Crystal, Space group, System, Theory, Remark, Result
HfZr3Co4, #47, "neutral Co_Zr (site 1 of 2), supercell size: 32 atoms", DFT (PBEsol), -, density of states within about 0.4 eV of the Fermi level 0.868 states/eV per atom; spin polarisation near the Fermi level 0.86 %; net spin moment of the cell 4.095 μB; largest spin moment on one atom 0.607 μB
MnPt7Ge2, #139, -, DFT (PBEsol), -, lowest optical phonon at the zone centre (negative if imaginary) 61.28 cm⁻¹
V6CrOs5, #71, -, DFT (PBEsol), -, density of states within about 0.4 eV of the Fermi level 1.017 states/eV per atom; shear modulus (Hill average) 138.7 GPa; Young's modulus (Hill average) 361.2 GPa; highest zone-centre vibration of the computed cell 310.2 cm⁻¹; Poisson's ratio (Hill average) 0.303; longitudinal speed of sound in a polycrystal 5.954 km/s
CrAl12, #204, -, DFT (PBEsol), -, density of states within about 0.4 eV of the Fermi level 0.401 states/eV per atom; shear modulus (Hill average) 59.70 GPa; Young's modulus (Hill average) 147.9 GPa; elastic constant C11 174.5 GPa; elastic constant C12 54.31 GPa; elastic constant C44 59.44 GPa
BaSrMg4, #216, "neutral v_Ba, vs. pure elements, 24 atoms/cell", r2SCAN meta-GGA, doubtful, defect formation energy 1.84 eV
MgZn2S2Se, #44, "(100) face, 9.7 Å thick", HSE06 hybrid DFT, -, ionization energy 6.56 eV
YZr3N4, Cmmm, "neutral Zr vacancy (site 1 of 2), 32-atom cell", HSE06 hybrid DFT, -, density of states within about 0.4 eV of the Fermi level 0.194 states/eV per atom
Co3Se4O10Cl2, C2/m, -, r2SCAN+rVV10, -, largest spin moment on one atom 2.638 μB
Cs4HF2Br, #47, -, rMS-RPBEl, doubtful, hole mass (harmonic mean over directions) 1.627 m_e
ZrIrSi, #62, -, mBEEF, -, volume 15.7 Å³/atom
strontium dioxide, #63, -, HISS, -, calculated widest gap near the Fermi level 5.396 eV; calculated gap between filled and empty levels 5.396 eV
K2AgAuS2, #38, -, r2SCAN meta-GGA, -, bulk modulus 31 GPa
W3MoS7Se, #6, "neutral Se_i, supercell size: 24 atoms", rVV10, "doubtful: the cells may differ in a second way, such as a distortion that only some of them made, so their differences needn't come from the stated change", calculated widest gap near the Fermi level 0.384 eV; calculated gap between filled and empty levels 0.384 eV
AgCu5, #65, -, DFT (PBEsol), -, density of states within about 0.2 eV of the Fermi level 0.295 states/eV per atom; shear modulus (Hill average) 50.30 GPa; Young's modulus (Hill average) 136.3 GPa; Poisson's ratio (Hill average) 0.355; longitudinal speed of sound in a polycrystal 4.825 km/s; transverse speed of sound in a polycrystal 2.287 km/s
Ti5C4O, R-3m, "P substituting for C (site 1 of 2), 1 in 16", r2SCAN+rVV10, -, density of states within about 0.4 eV of the Fermi level 0.339 states/eV per atom
Lu4Hf3O12, P-1, "(001) surface, 12.4 Å film", HSE06 hybrid DFT, -, electron affinity 1.98 eV
Co8Li3ZnGe4, I4/mmm, -, HSE06 hybrid DFT, -, density of states within about 0.4 eV of the Fermi level 0.230 states/eV per atom
BiSe2Cl4, #2, -, vdW-DF-cx, doubtful, mean electron mass 3.78 m_e
ZrTa2N4, #63, -, OFR2, -, density of states within about 0.4 eV of the Fermi level 0.385 states/eV per atom
SrLaNiO4, #107, "(100) face, 7.6 Å thick", HSE06 hybrid DFT, -, calculated band gap 0.00 eV
SrMgAu2Ga2, #164, "In_Mg, substitution level 1/9", r2SCAN meta-GGA, doubtful, substitution energy 0.85 eV
BiAs3Se6, #11, "(010) face, 7.7 Å thick", r2SCAN meta-GGA, -, electron affinity 4.61 eV
distrontium diphosphate, #12, -, HSE06 hybrid DFT, -, shortest distance between two atoms 1.515 Å
AlCl3, R-3, "sheet, 4 layers", HSE06+D3, -, calculated band gap 7.00 eV
TaW3S5Se3, #1, "neutral Se_S (site 2 of 5), vs. pure elements, 24 atoms/cell", r2SCAN+D3(BJ), -, defect formation energy 0.61 eV
Nb14WRh, #65, "neutral W_Nb (site 3 of 6), supercell size: 32 atoms", r2SCAN meta-GGA, -, mean outward shift of the defect site's first shell of neighbours -0.028 Å; largest shift of a host atom 0.033 Å
Sr8AuP5, #82, "neutral v_P (site 1 of 2), supercell size: 28 atoms", MS1, -, net spin moment of the cell 0.999 μB; largest spin moment on one atom 0.032 μB
Pb4Cd2SnTe7, #8, -, HISS, -, calculated widest gap near the Fermi level 0.560 eV; calculated gap between filled and empty levels 0.560 eV
Ti6Ni2N, #12, -, DFT (PBEsol), -, bulk modulus 158 GPa
PdAl, #198, "vanadium replacing Pd, dopant: V, 12.5%", r2SCAN meta-GGA, -, density of states within about 0.4 eV of the Fermi level 0.296 states/eV per atom; spin polarisation near the Fermi level 17.01 %; net spin moment of the cell 3.591 μB; largest spin moment on one atom 2.587 μB
Ru4IrNiAl6, #99, "neutral v_Ru (site 3 of 4), vs. pure elements, 48 atoms/cell", DFT-LDA, doubtful: it includes the strain energy of another functional's geometry, defect formation energy 1.63 eV
CsLiHgF6, P312, -, PET-MAD-S 1.6 (machine-learned potential), -, shear modulus (Hill average) 8.19 GPa; Young's modulus (Hill average) 22.26 GPa; elastic constant C11 36.86 GPa; elastic constant C12 21.44 GPa; elastic constant C13 18.74 GPa; elastic constant C33 44.32 GPa